Simulation summary

r²SCAN gives Ba2ScTiS6 (R-3m) a colour CIELAB (L*) of 57, a colour CIELAB (a*) of 5, a colour CIELAB (b*) of 5 and a colour CIELAB (C*) of 7.

r²SCAN gives Na3Cd2IrO6 (C2/m) a mean spins with what they induce (Ir) of 1.96 μB.

r²SCAN predicts that BaSrAg (C2/m) has an electrons per atom (filled shells, Ba 5p) of 6.0, a band centre from the Fermi level (filled shells, Ba 5p) of -14.45 eV, an electrons per atom (filled shells, Ag 4d) of 9.9 and a band centre from the Fermi level (filled shells, Ag 4d) of -4.85 eV.

r²SCAN gives LiNp2F8 (C2/m) a formation energy of -3.89 eV/atom.